Simulation summary

| compound | space group | functional | magnetic moment [μB per atom] |
|---|---|---|---|
| Ti3Mn | Pm-3m | PBEsol | 0.44 |